Simulation summary

When a sheet of Sb2Te3 is calculated with PBEsol, the average nearest-neighbor distance is 3.013 angstrom, the distance between the outermost atomic planes is 7.342 angstrom, the a is 4.240 angstrom and the mean distance between the antimony site and the 6 closest atoms is 3.061 angstrom.
We ran PBEsol on a 2D form of HfSnTe4 and found that its average nearest-neighbor distance is 2.873 angstrom, its distance between the outermost atomic planes is 3.536 angstrom, its a is 3.908 angstrom, its length of lattice vector b is 7.121 angstrom and its mean distance between the tellurium site and the 3 closest atoms is 2.912 angstrom.
We ran PBE+D3(BJ) on tungsten(IV) sulfide (WS$_2$) in P6$_3$/mmc, no. 194 (+1.6% biaxial (0001) strain at constant perpendicular cell length) and found that its average nearest-neighbor distance is 2.419 angstrom, its min. S–1NN distance is 2.419 angstrom and its d$_{max}$ from S to its first coordination shell is 2.419 angstrom.
We ran PBEsol on PbGeC$_2$ in P$\bar{4}$m2, no. 115 (cell parameters taken from PbSiC$_2$) and found that its average nearest-neighbor distance is 2.026 angstrom and its mean distance between the germanium site and the 4 closest atoms is 1.973 angstrom.
We ran r²SCAN on ordered Hf$_{0.4}$Zr$_{0.6}$O$_2$ in C2/m, no. 12 (shear strain of +4.5% between the [001] and [010] directions) and found that its average nearest-neighbor distance is 2.165 angstrom, its min. Zr–1NN distance is 2.172 angstrom and its d$_{max}$ from Zr to its first coordination shell is 2.237 angstrom.
When TaVS$_5$ in Pm, no. 6 (cell parameters taken from TaNbS$_5$) is calculated with PBE, the average nearest-neighbor distance is 2.316 angstrom and the mean distance between the vanadium site and the 6 closest atoms is 2.405 angstrom.
We ran PBE on barium dioxide (BaO$_2$) in I4/mmm, no. 139 (cell parameters taken from SrO$_2$) and found that its average nearest-neighbor distance is 1.869 angstrom and its mean distance between the barium site and the 10 closest atoms is 2.638 angstrom.
We ran PBEsol on a 2D slab of Bi2SSeTe (ε_biax = -0.75% in plane) and found that its average nearest-neighbor distance is 2.872 angstrom, its distance between the outermost atomic planes is 7.194 angstrom, its min. Te–1NN distance is 3.200 angstrom and its d$_{max}$ from Te to its first coordination shell is 3.200 angstrom.
We ran PBEsol on GaBP2 in P-4m2 (on the lattice of InBP2) and found that its average nearest-neighbor distance is 2.192 angstrom and its mean distance between the gallium site and the 4 closest atoms is 2.399 angstrom.
When ordered Si$_{1.5}$Ge$_{0.5}$C in Imm2, no. 44 (-4.5% biaxial (001) strain at constant perpendicular cell length) is calculated with PBEsol, the average nearest-neighbor distance is 1.922 angstrom, the min. Ge–1NN distance is 2.284 angstrom and the d$_{max}$ from Ge to its first coordination shell is 2.331 angstrom.
We ran PBE on an atomically thin sheet of SnBiInTe$_4$ and found that its average nearest-neighbor distance is 3.069 angstrom, its distance between the outermost atomic planes is 10.99 angstrom, its a is 4.413 angstrom and its mean distance between the indium site and the 6 closest atoms is 3.079 angstrom.
When an atomically thin sheet of ZrSnSe$_2$Te$_2$ is calculated with PBEsol, the average nearest-neighbor distance is 2.740 angstrom, the distance between the outermost atomic planes is 3.425 angstrom, the a is 3.822 angstrom, the length of lattice vector b is 6.942 angstrom and the mean distance between the tin site and the 6 closest atoms is 2.866 angstrom.
When BaCo2Bi2O in P4/mmm (-2.25% biaxial strain in the (001) plane, other dimensions held) is calculated with PBE, the average nearest-neighbor distance is 2.489 angstrom, the min. Co–1NN distance is 1.874 angstrom and the d$_{max}$ from Co to its first coordination shell is 1.874 angstrom.
When lanthanum copper oxyselenide (LaCuOSe) in P4/nmm, no. 129 (cell parameters taken from LaCuOS) is calculated with PBEsol, the average nearest-neighbor distance is 2.384 angstrom and the mean distance between the selenium site and the 4 closest atoms is 2.442 angstrom.
We ran PBE on SrHfSb$_2$Se$_2$ in P4mm, no. 99 (cell parameters taken from SrHfSb$_2$Te$_2$) and found that its average nearest-neighbor distance is 2.939 angstrom and its average distance from the Se site to its first coordination shell is 3.420 angstrom.
When Mg3Zn5O8 in Cm (-1.5% uniaxial strain along [100], other dimensions held) is calculated with PBEsol, the average nearest-neighbor distance is 1.962 angstrom, the min. O–1NN distance is 1.952 angstrom and the d$_{max}$ from O to its first coordination shell is 1.988 angstrom.
We ran PBEsol on an atomically thin sheet of indium(II) selenide (InSe) (in-plane ε$_{xx}$ = ε$_{yy}$ = -1.5%) and found that its average nearest-neighbor distance is 2.627 angstrom, its distance between the outermost atomic planes is 5.411 angstrom, its min. In–1NN distance is 2.627 angstrom and its d$_{max}$ from In to its first coordination shell is 2.774 angstrom.
When CsKPtCl$_3$Br$_3$ in R3m, no. 160 (cell parameters taken from CsRbPtCl$_3$Br$_3$) is calculated with PBE, the average nearest-neighbor distance is 2.684 angstrom and the mean distance between the potassium site and the 12 closest atoms is 3.800 angstrom.
We ran PBE on LiPbTiH$_6$ in F$\bar{4}$3m, no. 216 (+2% biaxial (001) strain at constant perpendicular cell length) and found that its average nearest-neighbor distance is 1.942 angstrom, its min. Li–1NN distance is 1.900 angstrom and its d$_{max}$ from Li to its first coordination shell is 1.964 angstrom.
We ran PBE on SrMn$_2$O$_4$ in C2/c, no. 15 (+1.5% strain along [100], no Poisson relaxation) and found that its average nearest-neighbor distance is 1.987 angstrom, its min. Mn–1NN distance is 1.889 angstrom and its d$_{max}$ from Mn to its first coordination shell is 1.905 angstrom.
When ditantalum silicide (Ta$_2$Si) in I4/mcm, no. 140 (+1.5% biaxial (001) strain at constant perpendicular cell length) is calculated with PBEsol, the average nearest-neighbor distance is 2.609 angstrom, the min. Si–1NN distance is 2.522 angstrom and the d$_{max}$ from Si to its first coordination shell is 2.652 angstrom.
When Hf$_5$CN$_4$ in R$\bar{3}$m, no. 166 (-3.6% biaxial (0001) strain at constant perpendicular cell length) is calculated with PBEsol, the average nearest-neighbor distance is 2.199 angstrom, the min. C–1NN distance is 2.204 angstrom and the d$_{max}$ from C to its first coordination shell is 2.204 angstrom.
When cadmium metastannate (CdSnO$_3$) in C2/m, no. 12 (+2.4% strain along [010], no Poisson relaxation) is calculated with r²SCAN, the average nearest-neighbor distance is 2.059 angstrom, the min. Sn–1NN distance is 1.990 angstrom and the d$_{max}$ from Sn to its first coordination shell is 2.274 angstrom.
We ran r²SCAN on lanthanum pyrosilicate (La$_2$Si$_2$O$_7$) in P2$_1$/m, no. 11 (+1.5% biaxial (001) strain at constant perpendicular cell length) and found that its average nearest-neighbor distance is 1.764 angstrom, its min. Si–1NN distance is 1.611 angstrom and its d$_{max}$ from Si to its first coordination shell is 1.683 angstrom.
We ran PBE on NiPb$_3$P$_4$ in I$\bar{4}$2m, no. 121 (+2% biaxial (100) strain at constant perpendicular cell length) and found that its average nearest-neighbor distance is 2.415 angstrom, its min. Pb–1NN distance is 2.750 angstrom and its d$_{max}$ from Pb to its first coordination shell is 2.782 angstrom.
We ran PBE on yttrium orthoscandate (YScO$_3$) in P6$_3$/mmc, no. 194 (+1.6% strain along [1$\bar{1}$00], no Poisson relaxation) and found that its average nearest-neighbor distance is 2.127 angstrom, its min. O–1NN distance is 2.080 angstrom and its d$_{max}$ from O to its first coordination shell is 2.330 angstrom.
We ran PBE on ZrVC2 in R-3m (-3.6% uniaxial strain along [11-20], other dimensions held) and found that its average nearest-neighbor distance is 2.141 angstrom, its min. C–1NN distance is 2.098 angstrom and its d$_{max}$ from C to its first coordination shell is 2.296 angstrom.
We ran PBE on La$_2$ScInO$_6$ in P2$_1$/c, no. 14 (shear strain of +3.38% between the [010] and [001] directions) and found that its average nearest-neighbor distance is 2.188 angstrom, its min. La–1NN distance is 2.377 angstrom and its d$_{max}$ from La to its first coordination shell is 3.056 angstrom.
When ordered W$_{0.5}$Mo$_{0.5}$N in P$\bar{3}$m1, no. 164 (shear strain of +2.25% between the [1$\bar{1}$00] and [0001] directions) is calculated with PBEsol, the average nearest-neighbor distance is 2.149 angstrom, the min. N–1NN distance is 2.148 angstrom and the d$_{max}$ from N to its first coordination shell is 2.188 angstrom.
When an atomically thin sheet of NbReS$_4$ is calculated with PBE, the average nearest-neighbor distance is 2.410 angstrom, the distance between the outermost atomic planes is 3.197 angstrom, the a is 3.211 angstrom, the length of lattice vector b is 5.565 angstrom and the mean distance between the rhenium site and the 6 closest atoms is 2.404 angstrom.
When ordered W$_{0.75}$Mo$_{0.25}$ in R$\bar{3}$m, no. 166 (+2% biaxial (0001) strain at constant perpendicular cell length) is calculated with r²SCAN, the average nearest-neighbor distance is 2.745 angstrom, the min. W–1NN distance is 2.745 angstrom and the d$_{max}$ from W to its first coordination shell is 2.793 angstrom.
We ran PBE on SnPbGeSi$_3$N$_8$ in Pm, no. 6 (+2% biaxial (001) strain at constant perpendicular cell length) and found that its average nearest-neighbor distance is 1.823 angstrom, its min. Pb–1NN distance is 2.084 angstrom and its d$_{max}$ from Pb to its first coordination shell is 2.203 angstrom.